First-principles data

AlIn3Sn2S2 in C2 was studied in MACE-MPA-0 (machine-learned potential), where its VRH shear modulus G equals 13.18 GPa, its Young's modulus (Voigt–Reuss–Hill average) equals 36.10 GPa, its VRH Poisson's ratio equals 0.369, its speed of sound (longitudinal, polycrystalline) equals 3.686 km/s, its aggregate shear-wave velocity V_S equals 1.677 km/s and its Debye characteristic temperature from elastic data equals 181.5 K.

Within GGA-PBEsol, Cd6S5Se in Pmm2 is found to have an average electron effective mass of 0.10 m_e.

Ir4Sb3AsTe4 in Cm was studied in MACE-MPA-0 (machine-learned potential), where its bulk modulus equals 126 GPa.

CaRuRhAs2 in I-4m2 was studied in GGA-PBEsol, where its lowest q = 0 optical phonon frequency ν_opt (minus sign if imaginary) equals 126.2 cm⁻¹, its 300 K lattice-scattering resistivity in the basal plane equals 50.78 micro-ohm cm, its e-ph resistivity at 300 K (I ∥ c) equals 22.30 micro-ohm cm, its electron-phonon interaction constant lambda equals 0.464 and its electronic MFP λ_e (T = 300 K) equals 5.508 nm.